Computed values

Calculations on the (001) surface of Mn6FeCo5 (space group Immm) (5.9 Å film) with HSE06 hybrid DFT yield a density of states within about 0.2 eV of the Fermi level of 0.239 states/eV per atom, a spin polarisation near the Fermi level of 8.55 % and a largest spin moment on one atom of 3.919 μB.
With DFT-LDA, we obtain for a neutral zinc-on-magnesium antisite (Zn_Mg) in MgSeTe3Zn3 (space group No. 25) (32-atom supercell, elemental reference states) (remark: doubtful: it includes the strain energy of another functional's geometry) a formation energy of 1.0 eV.